Calculated properties

## In2GeSTe2 (space group P3m1)
MGGAC results
calculated bandgap: 0.00 eV

## SiC2N4 (space group Pn-3m)
PET-MAD-S 1.6+D3(BJ) (machine-learned potential) results
lowest zone-centre optic mode frequency (negative when imaginary): -78.09 cm-1

## ZnIrBa2O6 (space group Fm-3m), +2% (001) biaxial strain
HSE06 hybrid DFT results
remark: not the ground state
highest spin magnetic moment among all atomic sites: 1.405 Bohr magnetons
strain energy per atom: 5.043 meV per atom
mean in-plane normal stress in the tension-positive convention: 2.916 GPa

## rhombohedral indium zinc sulfide (space group R3m), +0.5% (0001) biaxial strain
HSE06+D3 results
remark: without LO-TO splitting
top zone-centre optical mode: 379 cm-1

## HfZrS3Te (space group P3m1)
r2SCAN+rVV10 results
average volume per atom: 24.9 Å^3/atom

## GaTaTiC (space group P-3m1)
HSE06 hybrid DFT results
calculated bandgap: 0.00 eV

## MoTaAs2 (space group Imm2), -1% (100) biaxial strain
SCAN+rVV10 results
density of states within about 0.2 eV of the Fermi energy: 0.330 states/eV per atom
average vF: 5.150 10⁵ m/s
strain energy per atom: 3.408 meV per atom
mean in-plane normal stress in the tension-positive convention: -3.280 GPa

## CuScMg (space group I4mm)
HSE06 hybrid DFT results
second-order elastic constant C13: 45.75 GPa
second-order elastic constant C33: 86.29 GPa
second-order elastic constant C44: 50.02 GPa
Poisson's ratio νH in the Hill approximation: 0.237
vL (polycrystal): 5.371 km/s
transverse sound velocity vt of the polycrystalline aggregate: 3.155 km/s

## Lu3ScS3O4 (space group Amm2)
r2SCAN+D3(BJ)-ATM results
remark: doubtful: it includes the strain energy of another functional's geometry
formation energy per atom: -3.16 eV per atom

## Al4Ru5Nb (space group P4/mmm)
DFT (PBEsol) results
bulk modulus: 224 GPa

## Ti3N2 (space group R-3m), on the lattice of Hf3N2
DFT (PBEsol) results
lowest zone-centre optic mode frequency (negative when imaginary): 121.2 cm-1

## Ca4O3F2 (space group C2/m)
DFT (PBEsol) results
remark: doubtful
hole effective mass (harmonic mean over directions): 1.593 mₑ